Simulation summary

At the GGA-PBEsol level, In₄BrClI₂ in Cm shows a mean nearest-neighbour (NN) distance of chlorine for a coordination number of 5 of 3.095 Å and a mean nearest-neighbour (NN) distance of bromine for a coordination number of 5 of 3.149 Å.